When WAlSe4 [Cmmm] is calculated with r2SCAN-L, the ΔEf is -0.37 eV per atom.